Calculated properties

Ta2Nb2Mo2C3 (C2/m) (-1.5% biaxial strain in the (001) plane) was studied in PBEsol, where its cell parameter a equals 10.89 Å, its length of lattice vector b equals 3.035 Å, its c equals 7.208 Å, its volumetric mass density equals 11.08 g/cm3, its nearest-neighbor distance averaged over all atoms equals 2.126 Å and its distance from molybdenum to the closest atom in its first coordination shell equals 2.116 Å.